monoclinic GaCuMgSe3 [Cm] by GGA-PBEsol → minimum optical phonon frequency ω_min at the Γ point (imaginary modes negative) 50.51 cm^-1, isotropic average of the lattice thermal conductivity tensor at 300 K 5.868 W/m-K, isotopically pure lattice thermal conductivity κ_pure at 300 K, averaged over x, y and z 5.963 W/m-K
Ag5Al [P4/mmm], +1.5% uniaxial strain along [100] by PET-OMAD-S (machine-learned potential) → minimum optical phonon frequency ω_min at the Γ point (imaginary modes negative) 55.93 cm^-1
cubic Ba4O3 [P-43m], (111) biaxial strain, ε = +2.4% by GGA-PBEsol → minimum optical phonon frequency ω_min at the Γ point (imaginary modes negative) 76.41 cm^-1
trigonal Zn2Cd2SeTe3 [P3m1] by PET-OMat-S (machine-learned potential) → minimum optical phonon frequency ω_min at the Γ point (imaginary modes negative) 27.46 cm^-1
orthorhombic N [C2221] by rVV10 → minimum optical phonon frequency ω_min at the Γ point (imaginary modes negative) 38.99 cm^-1
cubic antiperovskite AuCa3N by optB88-vdW → minimum optical phonon frequency ω_min at the Γ point (imaginary modes negative) 73.51 cm^-1
rhombohedral Zn3Cd4S7 [R3m] by Stillinger-Weber (force field) → minimum optical phonon frequency ω_min at the Γ point (imaginary modes negative) 36.27 cm^-1
tetragonal ZnAgCuGeS4 [I-4] by GAM → minimum optical phonon frequency ω_min at the Γ point (imaginary modes negative) 59.45 cm^-1
monoclinic Al3Ru2Ti [Pm] by GGA-PBEsol → minimum optical phonon frequency ω_min at the Γ point (imaginary modes negative) 123.9 cm^-1, electron-phonon coupling parameter 0.327, conduction-electron mean free path at 300 K 6.354 nm
rhombohedral SnGaInSrO6 [R3] by GGA-PBEsol → minimum optical phonon frequency ω_min at the Γ point (imaginary modes negative) 123.9 cm^-1, average ε_∞ 4.606, long-wavelength index of refraction (isotropic average) 2.146, refractive index difference n_e − n_o -0.029
CrMoIr8 [P4/m] by GGA-PBEsol → minimum optical phonon frequency ω_min at the Γ point (imaginary modes negative) 78.47 cm^-1
tetragonal Ga2ZnPdY [I-4m2] by MACE-MPA-0 (machine-learned potential) → minimum optical phonon frequency ω_min at the Γ point (imaginary modes negative) 58.52 cm^-1
tetragonal Pb2SeTe [P4/nmm], (001) biaxial strain, ε = +1.6% by SOGGA → minimum optical phonon frequency ω_min at the Γ point (imaginary modes negative) -35.52 cm^-1
WC-type TaN, (10-10) biaxial strain, ε = -1.5% by GGA-PBEsol → minimum optical phonon frequency ω_min at the Γ point (imaginary modes negative) 544.4 cm^-1
Ge2As2S5 [P-3m1] by DFT-LDA → minimum optical phonon frequency ω_min at the Γ point (imaginary modes negative) -26.21 cm^-1
CdLuAlSe3Te [P1] by r²SCAN → minimum optical phonon frequency ω_min at the Γ point (imaginary modes negative) 45.64 cm^-1, average ε_∞ 5.672, long-wavelength index of refraction (isotropic average) 2.382
cubic VCuRh2 [Fm-3m] by HSE → minimum optical phonon frequency ω_min at the Γ point (imaginary modes negative) 184.3 cm^-1
orthorhombic HfSrO3 [Cmcm], (001) biaxial strain, ε = -1.5% by r²SCAN → minimum optical phonon frequency ω_min at the Γ point (imaginary modes negative) 65.46 cm^-1, average ε_∞ 4.059, long-wavelength index of refraction (isotropic average) 2.015
hexagonal Ru3Nb [P63/mmc], lattice parameters set to VRu3 values by GGA-PBEsol → minimum optical phonon frequency ω_min at the Γ point (imaginary modes negative) 75.97 cm^-1
Ta3Ir5 [Amm2] by r²SCAN → minimum optical phonon frequency ω_min at the Γ point (imaginary modes negative) 81.31 cm^-1
rhombohedral Ga4InP2As3 [R3m], (0001) biaxial strain, ε = -1.2% by GGA-PBEsol → minimum optical phonon frequency ω_min at the Γ point (imaginary modes negative) 40.67 cm^-1
trigonal GaInPSb [P3m1] by HSE → minimum optical phonon frequency ω_min at the Γ point (imaginary modes negative) 49.29 cm^-1
trigonal B3PAsSb [P3m1], P = 8 GPa by GGA-PBEsol → minimum optical phonon frequency ω_min at the Γ point (imaginary modes negative) 99.81 cm^-1, isotropic average of the lattice thermal conductivity tensor at 300 K 241.3 W/m-K, in-plane (⊥ c) lattice thermal conductivity at 300 K 297.4 W/m-K, c-axis phonon thermal conductivity κ_ph at T = 300 K 128.9 W/m-K, isotopically pure lattice thermal conductivity κ_pure at 300 K, averaged over x, y and z 282.3 W/m-K
Nb4Mo3Pt [Pmmm] by r²SCAN → minimum optical phonon frequency ω_min at the Γ point (imaginary modes negative) 89.47 cm^-1